DFT results

Formula & System & Functional & Remark & Result \\
\hline
aqueous cleavage of the Si-B bond of SiH2(OH)-BH3⁻ (a cluster model of boron-doped silicon) by water (helped by NH3) & with 3 extra water molecules treated explicitly, 1 mol L⁻¹ etchant, direct pathway involving no adduct & ωB97M-V/SMD//B3LYP-D4 & this method missed its lab check; the change with temperature is unreliable & Gibbs energy barrier at 80 °C (largest rise from the reactants or any minimum reached first) 159.2 kJ/mol; log10 of the Eyring rate per bond in s⁻¹ (80 °C, 1 mol/L of etchant) -10.7 \\
the aqueous cleavage of the Ge-O bond of Ge(OH)-OGeOH (a cluster model of GeO) by HCl & 3 further explicit waters, etchant at 1 mol/L, its parts already together, associative path & ωB97M-V/SMD//B3LYP-D4 & this method missed its lab check; the change with temperature is unreliable & Gibbs energy barrier at 80 °C (largest rise from the reactants or any minimum reached first) 22.8 kJ/mol; log10 of the Eyring rate per bond in s⁻¹ (80 °C, 1 mol/L of preassociated etchant) 9.5 \\
oxidation by aqueous H$_2$SO$_5$ of the Si-Si bond at a (100)-like SiH(OH)-Si edge site of the H-terminated Si10 cage model of silicon & stepwise oxidation mechanism, with 3 additional explicit waters, etchant as a preformed complex at 1 M & ωB97M-V/SMD//B3LYP-D4 & this method missed its lab check; the change with temperature is unreliable & Gibbs energy barrier at 80 °C (largest rise from the reactants or any minimum reached first) 115.7 kJ/mol; log10 of the Eyring rate per bond in s⁻¹ (80 °C, 1 mol/L of preassociated etchant) -4.3; Gibbs energy barrier at 130 °C (largest rise from the reactants or any minimum reached first) 126.5 kJ/mol; log10 of the Eyring rate per bond in s⁻¹ (130 °C, 1 mol/L of preassociated etchant) -3.5 \\
the aqueous cleavage of the Si-O bond of Si(OH)2-O in the ring Si(OH)2O(SiH2O)3 (a cluster model of SiO2) by HF with HCl & 3 further explicit waters, etchant at 1 mol/L, its parts already together, associative path & ωB97M-V/SMD//B3LYP-D4 & this method missed its lab check; the change with temperature is unreliable & Gibbs energy barrier at 80 °C (largest rise from the reactants or any minimum reached first) 65.1 kJ/mol; log10 of the Eyring rate per bond in s⁻¹ (80 °C, 1 mol/L of preassociated etchant) 3.2 \\
reaction of the OH⁻ anion with Si(GeH$_3$)(OH)F–GeH$_3$ (model compound for SiGe) that cleaves the Si–Ge linkage in water & 3 additional explicit water molecules, 1 M etchant, associative mechanism & ωB97M-V/SMD//B3LYP-D4 & this method missed its lab check; the change with temperature is unreliable; ωB97M-V's barriers for Ge and SiGe are far above those from measured etch rates & Gibbs energy barrier at 80 °C (largest rise from the reactants or any minimum reached first) 44.9 kJ/mol; log10 of the Eyring rate per bond in s⁻¹ (80 °C, 1 mol/L of etchant) 6.2 \\
hydrolysis of the Si-P bond of SiF$_3$-PH$_2$ (a cluster model of phosphorus-doped silicon) in aqueous solution & 3 additional explicit water molecules, pure water, associative mechanism & ωB97M-V/SMD//B3LYP-D4 & this method missed its lab check; the change with temperature is unreliable & Gibbs energy barrier at 80 °C (largest rise from the reactants or any minimum reached first) 58.1 kJ/mol; log10 of the Eyring rate per bond in s⁻¹ (80 °C, in pure water) 4.3; Gibbs energy barrier at 160 °C (largest rise from the reactants or any minimum reached first) 72.0 kJ/mol; log10 of the Eyring rate per bond in s⁻¹ (160 °C, in pure water) 4.3 \\
NH$_3$-assisted hydrolysis of the Si–Ge bond in the SiGe cluster model Si(GeH$_3$)$_3$-GeH$_3$ in aqueous solution & 3 additional explicit water molecules, 1 M etchant, associative mechanism & ωB97M-V/SMD//B3LYP-D4 & this method missed its lab check; the change with temperature is unreliable; ωB97M-V's barriers for Ge and SiGe are far above those from measured etch rates & Gibbs energy barrier at 80 °C (largest rise from the reactants or any minimum reached first) 101.1 kJ/mol; log10 of the Eyring rate per bond in s⁻¹ (80 °C, 1 mol/L of etchant) -2.1 \\
aqueous OH⁻ attack breaking the Si-O bond of Si(OSiH$_3$)(OH)$_2$-OH (SiO$_2$ cluster model) & 3 additional explicit water molecules, 1 M etchant, associative mechanism & ωB97M-V/SMD//B3LYP-D4 & this method missed its lab check; the change with temperature is unreliable & Gibbs energy barrier at 80 °C (largest rise from the reactants or any minimum reached first) 55.0 kJ/mol; log10 of the Eyring rate per bond in s⁻¹ (80 °C, 1 mol/L of etchant) 4.7 \\
wet-etch step in which aqueous OH⁻ cleaves Si(OH)$_3$-F at the Si-F bond & 4 additional explicit water molecules, 1 M etchant, associative mechanism & ωB97M-V/SMD//B3LYP-D4 & this method missed its lab check; the change with temperature is unreliable & Gibbs energy barrier at 80 °C (largest rise from the reactants or any minimum reached first) 46.2 kJ/mol; log10 of the Eyring rate per bond in s⁻¹ (80 °C, 1 mol/L of etchant) 6.0 \\
the aqueous cleavage of the Si-Si bond of Si(OH)-Si at a corner of a ten-atom cage cut from silicon and capped with H, as on a (111) face (a cluster model of silicon) by OH⁻ & 3 further explicit waters, etchant at 1 mol/L, associative path & ωB97M-V/SMD//B3LYP-D4 & this method missed its lab check; the change with temperature is unreliable & Gibbs energy barrier at 80 °C (largest rise from the reactants or any minimum reached first) 59.4 kJ/mol; log10 of the Eyring rate per bond in s⁻¹ (80 °C, 1 mol/L of etchant) 4.1 \\
acid hydrolysis of the Ga–N bond in the GaN cluster model GaCl$_2$(H$_2$O)-NHGa(OH)$_2$(H$_2$O) by aqueous H$_3$O⁺ & hydrolysis reaction, 3 additional explicit waters, etchant concentration 1 mol/L & ωB97M-V/SMD//B3LYP-D4 & this method missed its lab check; the change with temperature is unreliable; the metal has fewer neighbors than in many solids, so may react far more easily than its film; the metal may hold too few waters; ωB97M-V's barriers on metals are below measured ones; forms with a further bridge, which can be much lower, were left out & Gibbs energy barrier at 80 °C (largest rise from the reactants or any minimum reached first) 71.7 kJ/mol; log10 of the Eyring rate per bond in s⁻¹ (80 °C, 1 mol/L of etchant) 2.3; Gibbs energy barrier at 160 °C (largest rise from the reactants or any minimum reached first) 87.8 kJ/mol; log10 of the Eyring rate per bond in s⁻¹ (160 °C, 1 mol/L of etchant) 2.4 \\
reaction of the OH⁻ anion with Si(GeH$_3$)(OH)$_2$–GeH$_3$ (model compound for SiGe) that cleaves the Si–Ge linkage in water & 2 additional explicit water molecules, 1 M etchant, associative mechanism & ωB97M-V/SMD//B3LYP-D4 & this method missed its lab check; the change with temperature is unreliable; ωB97M-V's barriers for Ge and SiGe are far above those from measured etch rates & Gibbs energy barrier at 80 °C (largest rise from the reactants or any minimum reached first) 53.0 kJ/mol; log10 of the Eyring rate per bond in s⁻¹ (80 °C, 1 mol/L of etchant) 5.0 \\
OH⁻-induced splitting of the Al–O bond in a water-solvated aluminum silicate cluster (Al(OH)$_2$(H$_2$O)-OSi(OH)$_3$) & hydrolysis reaction, 3 additional explicit waters, etchant concentration 1 mol/L & ωB97M-V/SMD//B3LYP-D4 & this method missed its lab check; the change with temperature is unreliable; the metal has fewer neighbors than in many solids, so may react far more easily than its film; the metal may hold too few waters; ωB97M-V's barriers on metals are below measured ones; forms with a further bridge, which can be much lower, were left out & Gibbs energy barrier at 80 °C (largest rise from the reactants or any minimum reached first) 52.9 kJ/mol; log10 of the Eyring rate per bond in s⁻¹ (80 °C, 1 mol/L of etchant) 5.0 \\
reaction of the HF$_2$⁻ anion with Si(GeH$_3$)$_3$–OH (model compound for SiGe) that cleaves the Si–O linkage in water & 3 additional explicit water molecules, 1 M etchant, associative mechanism & ωB97M-V/SMD//B3LYP-D4 & this method missed its lab check; the change with temperature is unreliable & Gibbs energy barrier at 80 °C (largest rise from the reactants or any minimum reached first) 60.4 kJ/mol; log10 of the Eyring rate per bond in s⁻¹ (80 °C, 1 mol/L of etchant) 3.9 \\
Ge–O bond cleavage in Ge(OH)$_3$-OSiH$_3$, a cluster model of oxidized SiGe, via acidic hydrolysis with H$_3$O⁺ in aqueous solution & without additional explicit water molecules, etchant 1 mol L⁻¹, associative route & ωB97M-V/SMD//B3LYP-D4 & this method missed its lab check; the change with temperature is unreliable; with so few waters the barrier may be far off & Gibbs energy barrier at 80 °C (largest rise from the reactants or any minimum reached first) 58.9 kJ/mol; log10 of the Eyring rate per bond in s⁻¹ (80 °C, 1 mol/L of etchant) 4.2; Gibbs energy barrier at 160 °C (largest rise from the reactants or any minimum reached first) 70.1 kJ/mol; log10 of the Eyring rate per bond in s⁻¹ (160 °C, 1 mol/L of etchant) 4.5 \\
hydrolytic Si–N scission by the acid H$_3$O⁺(aq) in a Si(NH$_2$)$_2$(OH)-NHSiH$_3$ cluster representing silicon nitride & 4 additional explicit water molecules, 1 M etchant, associative mechanism & ωB97M-V/SMD//B3LYP-D4 & this method missed its lab check; the change with temperature is unreliable; probably overstates the barrier, as another protonated group would leave first; ωB97M-V's Si-N barriers are far below those from measured etch rates & Gibbs energy barrier at 80 °C (largest rise from the reactants or any minimum reached first) 66.2 kJ/mol; log10 of the Eyring rate per bond in s⁻¹ (80 °C, 1 mol/L of etchant) 3.1; Gibbs energy barrier at 160 °C (largest rise from the reactants or any minimum reached first) 69.1 kJ/mol; log10 of the Eyring rate per bond in s⁻¹ (160 °C, 1 mol/L of etchant) 4.6 \\
aqueous cleavage of the Si-P bond of Si(OH)3-PH2 (a cluster model of phosphorus-doped silicon) by HF & 3 additional explicit water molecules, 1 M etchant, associative mechanism & ωB97M-V/SMD//B3LYP-D4 & this method missed its lab check; the change with temperature is unreliable & Gibbs energy barrier at 80 °C (largest rise from the reactants or any minimum reached first) 71.8 kJ/mol; log10 of the Eyring rate per bond in s⁻¹ (80 °C, 1 mol/L of etchant) 2.3 \\
the aqueous cleavage of the Hf-N bond of Hf(OH)3-NHHf(OH)3 (a cluster model of the oxidised surface of a nitride of Hf) by water & 3 further explicit waters, in pure water, hydrolysis & ωB97M-V/SMD//B3LYP-D4 & this method missed its lab check; the change with temperature is unreliable; the metal has fewer neighbors than in many solids, so may react far more easily than its film; the metal may hold too few waters; ωB97M-V's barriers on metals are below measured ones; forms with a further bridge, which can be much lower, were left out & Gibbs energy barrier at 80 °C (largest rise from the reactants or any minimum reached first) 70.7 kJ/mol; log10 of the Eyring rate per bond in s⁻¹ (80 °C, in pure water) 2.4; Gibbs energy barrier at 160 °C (largest rise from the reactants or any minimum reached first) 73.8 kJ/mol; log10 of the Eyring rate per bond in s⁻¹ (160 °C, in pure water) 4.1 \\
the aqueous cleavage of the Si-Si bond of SiH3-SiH3 (a cluster model of silicon) by OH⁻ & no further explicit waters, etchant at 1 mol/L, associative path & ωB97M-V/SMD//B3LYP-D4 & this method missed its lab check; the change with temperature is unreliable; the vibrations don't confirm a saddle; with so few waters the barrier may be far off & Gibbs energy barrier at 80 °C (largest rise from the reactants or any minimum reached first) 32.9 kJ/mol; log10 of the Eyring rate per bond in s⁻¹ (80 °C, 1 mol/L of etchant) 8.0 \\
the aqueous cleavage of the Zn-Se bond of Zn(OH)(H2O)2-SeH (a cluster model of ZnSe) by acid hydrolysis with H3O⁺ & 3 further explicit waters, etchant at 1 mol/L, hydrolysis & ωB97M-V/SMD//B3LYP-D4 & this method missed its lab check; the change with temperature is unreliable; the metal has fewer neighbors than in many solids, so may react far more easily than its film; the metal may hold too few waters; ωB97M-V's barriers on metals are below measured ones & Gibbs energy barrier at 80 °C (largest rise from the reactants or any minimum reached first) 46.4 kJ/mol; log10 of the Eyring rate per bond in s⁻¹ (80 °C, 1 mol/L of etchant) 6.0; Gibbs energy barrier at 160 °C (largest rise from the reactants or any minimum reached first) 46.5 kJ/mol; log10 of the Eyring rate per bond in s⁻¹ (160 °C, 1 mol/L of etchant) 7.4 \\